Calculated properties

When a substitutional Hf impurity at the La site in monoclinic intermetallic La2Ir2Cu [C2/m] (site fraction 1/12) is calculated with r2SCAN meta-GGA, the density of states within about 0.4 eV of the Fermi level is 0.581 states/eV per atom. When an atomically thin sheet of orthorhombic GeTe [P212121] (1 layer thick) is calculated with HSE03, the calculated band gap is 1.46 eV. Experiment gives bulk GeTe (amorphous) an optical gap of 0.7 eV (298 K, Tauc gap). We ran PET-OMat-S (machine-learned potential) on tetragonal intermetallic PtCu6 [I4/mmm] and found that its volume is 12.4 Å³/atom. When tetragonal RbNa2TaSe4 (rubidium sodium tantalum selenide) [I-42m] is calculated with r²SCAN+D3(BJ), the mean electron mass is 1.04 m_e. When a neutral vacant Ga site in tetragonal Ti5GaSi2 (titanium gallium silicide) [I4/mcm] (32-atom simulation cell, with respect to the elemental phases) is calculated with DFT (PBEsol), the defect formation energy is 3.77 eV. When monoclinic intermetallic Fe5Ni7 [C2/m] is calculated with r2SCAN meta-GGA, the energy of formation is -0.07 eV/atom. When a neutral P antisite on the Pd site (site 2 of 2) in monoclinic CaPd2P2 (calcium palladium phosphide) [P2/m] (30-atom simulation cell, with respect to the elemental phases) is calculated with optB88-vdW (remark: doubtful: it includes the strain energy of another functional's geometry), the defect formation energy is 2.12 eV. We ran DFT (PBEsol) on orthorhombic Ca2MgO3 (calcium magnesium oxide) [Immm] and found that its volume is 12.2 Å³/atom. We ran PET-MAD-S 1.6 (machine-learned potential) on orthorhombic Rb2CdFCl3 [Immm] and found that its volume is 27.5 Å³/atom. We ran HSE06 hybrid DFT on a substitutional Sn impurity at the Se site in stannite Cu2CdGeSe4 (site fraction 1/16) and found that its calculated gap between filled and empty levels is 0.000 eV. We ran MACE-MPA-0 (machine-learned potential) on monoclinic intermetallic MnPt6Ni5 [P2/m] and found that its lowest optical phonon at the zone centre (negative if imaginary) is 61.77 cm⁻¹. When tetragonal intermetallic HfZrBi(110) [I4mm] (film 13.2 angstroms in thickness) is calculated with HISS (remark: doubtful: it includes the strain energy of another functional's geometry), the surface energy is 1.41 J/m2. We ran r²SCAN+D3(BJ)-ATM on monoclinic YPdGe2 (yttrium palladium germanide) [P21/m] and found that its energy of formation is -0.79 eV/atom. We ran PBEsol+DMFT on monoclinic Mn2CoS5O [Cm] and found that its largest lasting moment of a d shell in the paramagnet is 3.074 μB and its largest instantaneous moment of a d shell is 3.331 μB. When monoclinic Cu2GeSeTe2 [Cm] is calculated with HSE06 hybrid DFT, the calculated band gap is 0.00 eV. When a substitutional Si impurity at the Al site in cubic Sm3AlC (samarium aluminum carbide) [Pm-3m] (site fraction 1/8) is calculated with DFT (PBEsol), the substitution energy is -0.68 eV. We ran MS-PBEl on a substitutional Ga impurity at the Ge site in tetragonal Ni5GeSi [P4/mmm] (site fraction 1/4) and found that its density of states within about 0.4 eV of the Fermi level is 0.638 states/eV per atom. We ran DFT (PBEsol) on rhombohedral Pb2SeTe(11-20) [R3m] (film 8.7 angstroms in thickness) and found that its surface energy is 0.32 J/m2. When a neutral Se vacancy (site 2 of 2) in Pb8SSe6Te [Cmmm] (32-atom cell, from the pure elements) is calculated with r2SCAN meta-GGA, the defect formation energy is 2.59 eV. When Sr3LiIn2 [P2/m] is calculated with rev-vdW-DF2, the density of states within about 0.4 eV of the Fermi level is 0.749 states/eV per atom. We ran vdW-DF2 on tetragonal intermetallic TaPd5Zn4(110) [P4/mmm] (film 4.0 angstroms in thickness) and found that its density of states within about 0.2 eV of the Fermi level is 0.611 states/eV per atom. When a substitutional Ag impurity at the Pd site in rhombohedral Ba2Pd6AuB (barium palladium gold boride) [R-3m] (site fraction 1/24) is calculated with r2SCAN meta-GGA, the density of states within about 0.4 eV of the Fermi level is 0.271 states/eV per atom. When Cl substituting for F (site 4 of 5) in NaZr2VF11 [C2/m] (1 in 22) is calculated with PBEsol+DMFT, the largest lasting moment of a d shell in the paramagnet is 2.965 μB and the largest instantaneous moment of a d shell is 3.005 μB. When monoclinic intermetallic Au4Sn2Bi3(110) [C2/m] (film 7.9 angstroms in thickness) is calculated with r2SCAN meta-GGA, the mean distance to the nearest neighbour is 2.803 Å, the distance between the film's outermost nuclei is 6.876 Å and the shortest distance between two atoms is 2.758 Å.